First-principles data

r2SCAN meta-GGA predicts that ordered W<sub>0.75</sub>Mo<sub>0.25</sub>Mn<sub>2</sub> [P3m1, #156] has a nearest-neighbour spacing d(Mn–Mn) of 2.33 Å, a NN W–Mn separation of 2.79 Å and a NN Mo–Mn separation of 2.80 Å.
r2SCAN+rVV10 gives CsRbThCl6 [P-31c, no. 163] a NN Th–Cl separation of 2.69 Å, a NN Rb–Cl separation of 3.29 Å and a NN Cs–Cl separation of 3.42 Å.
r2SCAN+U gives NaZnMoF<sub>6</sub> [P-31c, #163] a NN Zn–F separation of 2.04 Å, a NN Mo–F separation of 2.07 Å and a NN Na–F separation of 2.31 Å.
r2SCAN+rVV10 predicts that C<sub>8</sub>H<sub>4</sub>MnO<sub>4</sub> [P2/c, #13] has a NN H–C separation of 1.08 Å, a NN C–O separation of 1.25 Å, a nearest-neighbour spacing d(C–C) of 1.39 Å and a NN Mn–O separation of 2.10 Å.
r2SCAN meta-GGA predicts that LiY<sub>2</sub>Si<sub>2</sub> [P4/mbm, #127] has a nearest-neighbour spacing d(Si–Si) of 2.40 Å, a NN Li–Si separation of 2.89 Å and a NN Y–Si separation of 2.94 Å.
r2SCAN meta-GGA gives Cs3BaPb2F9 [P-3m1] a NN Pb–F separation of 2.39 Å, a NN Ba–F separation of 2.54 Å and a NN Cs–F separation of 3.22 Å.
r2SCAN meta-GGA predicts that NaPuS<sub>2</sub> [R-3m, #166] has a NN Pu–S separation of 2.81 Å and a NN Na–S separation of 2.95 Å.
r2SCAN meta-GGA gives Ti<sub>2</sub>Fe<sub>3</sub>Ge [R-3m, #166] a nearest-neighbour spacing d(Fe–Fe) of 2.41 Å, a NN Fe–Ge separation of 2.44 Å and a NN Ti–Fe separation of 2.82 Å.
r2SCAN+rVV10 predicts that SbOBr [C2/m, #12] has a NN Sb–O separation of 2.00 Å and a NN Sb–Br separation of 2.61 Å.
r2SCAN+U gives FrCrF<sub>5</sub> [Pnma, #62] a NN Cr–F separation of 1.78 Å and a NN Fr–F separation of 3.24 Å.
r2SCAN meta-GGA predicts that Nb6NiRu5 [C2/m] has a NN Nb–Ru separation of 2.67 Å and a NN Nb–Ni separation of 2.68 Å.
r2SCAN+rVV10 predicts that Cs3Y3USe8 [R-3m, no. 166] has a NN U–Se separation of 2.86 Å, a NN Y–Se separation of 2.87 Å and a NN Cs–Se separation of 3.59 Å.
r2SCAN meta-GGA gives CuGaCrSe4 [P4122] a NN Cu–Se separation of 2.39 Å, a NN Cr–Se separation of 2.52 Å and a NN Ga–Se separation of 2.57 Å.
r2SCAN+rVV10 predicts that Ba2Pt3AuSb4 [P-4m2] has a NN Pt–Sb separation of 2.68 Å, a NN Au–Sb separation of 2.77 Å and a NN Ba–Pt separation of 3.54 Å.
r2SCAN meta-GGA predicts that Na<sub>2</sub>GeOS<sub>2</sub> [Cmc2<sub>1</sub>, #36] has a NN Ge–O separation of 1.82 Å, a NN Ge–S separation of 2.16 Å and a NN Na–O separation of 2.48 Å.
r2SCAN+U+rVV10 gives TlCdFe<sub>2</sub>I<sub>8</sub> [P1, #1] a NN Fe–I separation of 2.52 Å, a NN Cd–I separation of 2.87 Å and a NN Tl–I separation of 3.37 Å.
r2SCAN meta-GGA predicts that Sr<sub>3</sub>Au<sub>4</sub>Ge<sub>4</sub> [Immm, #71] has a NN Au–Ge separation of 2.51 Å, a NN Sr–Au separation of 3.33 Å and a NN Sr–Ge separation of 3.38 Å.
r2SCAN meta-GGA gives V2Ni3Si [R-3m] a NN Ni–Si separation of 2.29 Å and a NN V–Ni separation of 2.70 Å.
r2SCAN+U gives Na<sub>2</sub>VOF<sub>4</sub> [C2/c, #15] a NN V–O separation of 1.60 Å, a NN V–F separation of 1.90 Å and a NN Na–F separation of 2.24 Å.
r2SCAN meta-GGA predicts that Pt<sub>6</sub>InSb [P4/mmm, #123] has a NN Pt–In separation of 2.85 Å, a nearest-neighbour spacing d(Pt–Pt) of 2.85 Å and a NN Pt–Sb separation of 2.85 Å.
r2SCAN meta-GGA predicts that Sr<sub>2</sub>PdSn [Amm2, #38] has a NN Pd–Sn separation of 2.67 Å, a NN Sr–Pd separation of 3.28 Å and a NN Sr–Sn separation of 3.29 Å.
r2SCAN meta-GGA predicts that HfRhAl [Pnma, #62] has a NN Rh–Al separation of 2.52 Å and a NN Hf–Rh separation of 2.59 Å.
r2SCAN meta-GGA predicts that Cu<sub>8</sub>As [I4/mmm, #139] has a nearest-neighbour spacing d(Cu–Cu) of 2.51 Å and a NN Cu–As separation of 2.59 Å.
r2SCAN meta-GGA predicts that SrFeIrAs<sub>2</sub> [I-4m2, #119] has a NN Fe–As separation of 2.45 Å, a NN Ir–As separation of 2.45 Å and a NN Sr–As separation of 3.31 Å.